Simulation summary

nonpolar orthorhombic Pbcn polymorph of HfO2 at an Pb cation fraction of 9.38% and a compensating O-vacancy site fraction of 4.69%, 0 GPa, Hf29Pb3O61 quasirandom supercell, single configuration by r2SCAN+rVV10 => average QTAIM atomic charge of Pb 1.36 e, average QTAIM atomic charge of Hf 2.72 e, average QTAIM atomic charge of O -1.36 e